Calculated properties

DFT-r2SCAN gives As$_{2}$C$_{2}$NbTi$_{3}$ in #156 a density of electronic states at ε$_{F}$ of 0.55 per eV per atom.
DFT-r2SCAN predicts that ordered Hf$_{0.5}$Zr$_{0.5}$Pd in #123 has a zz component of the Hf electric-field-gradient tensor in its principal axis system of -0.06 ×10²¹ V/m², a (V$_{xx}$ − V$_{yy}$)/V$_{zz}$ at the Hf site of 0.00, an abs(C$_{Q}$) for Hf of 5.06 MHz, a highest zero-field quadrupole resonance frequency of the Hf nuclei of 1.08 MHz, a zz component of the Zr electric-field-gradient tensor in its principal axis system of 0.15 ×10²¹ V/m² and a (V$_{xx}$ − V$_{yy}$)/V$_{zz}$ at the Zr site of 0.00.